DFT results

r2SCAN+rVV10 gives tetrafluorogermane (GeF₄) (No. 217) a formation energy of -2.55 eV per atom.

PBEsol predicts that Mg₃In₂S₆ (No. 12) has a formation energy of -1.02 eV per atom.

r²SCAN gives kagome iron monostannide a formation energy of 0.07 eV per atom.

r2SCAN+rVV10 gives calcium diantimonide (CaSb₂) (No. 12) a formation energy of -0.63 eV per atom.

r²SCAN predicts that Sr3Bi2O (Pbam) has a formation energy of -1.61 eV per atom.

r²SCAN predicts that Zr2RuGa3 (Cm) has a formation energy of -0.59 eV per atom.

r2SCAN+U gives Mg₂NiTa₂O₈ (No. 15) a formation energy of -2.88 eV per atom.

r²SCAN predicts that Sr₃Lu₄O₉ (No. 155) has a formation energy of -3.48 eV per atom.

r²SCAN predicts that Ni₂Zn₃Si (No. 227) has a formation energy of -0.33 eV per atom.

r²SCAN gives Zr₂Ni₂Pd (No. 71) a formation energy of -0.49 eV per atom.

r²SCAN gives V7Mo (R-3m) a formation energy of -0.04 eV per atom.

r²SCAN gives Zn₄Al (No. 166) a formation energy of 0.03 eV per atom.

r²SCAN gives TiW₃N₄ (No. 221) a formation energy of -0.31 eV per atom.

r²SCAN gives Sc₅ZrN₄ (No. 12) a formation energy of -1.71 eV per atom.

revTPSS predicts that Sc₃Mg₂Tc (No. 65) has a formation energy of -0.13 eV per atom.

r²SCAN gives La₂ThS₅ (No. 62) a formation energy of -2.48 eV per atom.

r²SCAN gives CuHg2BSe4 (I-42m) a formation energy of -0.17 eV per atom.

r²SCAN gives Tb2MgS4 (Fd-3m) a formation energy of -2.18 eV per atom.

r²SCAN predicts that CaScIn (No. 194) has a formation energy of -0.42 eV per atom.

r²SCAN predicts that AgGa₅S₈ (No. 111) has a formation energy of -0.76 eV per atom.

r2SCAN+U gives Li₄Mn₃O₈ (No. 166) a formation energy of -2.09 eV per atom.

r²SCAN gives LaNi₃Si₂ (No. 194) a formation energy of -0.69 eV per atom.

r²SCAN gives double perovskite lanthanum zinc titanate a formation energy of -3.27 eV per atom.

HSEsol predicts that CuGaTeS (No. 9) has a formation energy of -0.54 eV per atom.

r²SCAN predicts that Pb₂PtO₆ (No. 58) has a formation energy of -0.86 eV per atom.

In the lab, P (red) shows a formation enthalpy of -18.4 kJ/mol (298 K). HSE06+D3 predicts that elemental phosphorus (P) (No. 2) has a formation energy of 0.26 eV per atom.

HSE06 gives SrLaTa₂O₃N₃ (No. 155) a formation energy of -2.27 eV per atom.

Measurements on GeS2 (phase not stated) find a formation enthalpy of -125.4 kJ/mol (298 K). r2SCAN+rVV10 predicts that orthorhombic germanium disulphide (No. 43) has a formation energy of -0.39 eV per atom.

r²SCAN predicts that MoAl₃ (No. 71) has a formation energy of -0.31 eV per atom.

r²SCAN gives Sr₃Ga₂N₄ (No. 52) a formation energy of -0.79 eV per atom.

r²SCAN gives MnZn₈ (No. 139) a formation energy of -0.02 eV per atom.

revTPSS gives Ag4Au3 (Immm) a formation energy of -0.06 eV per atom.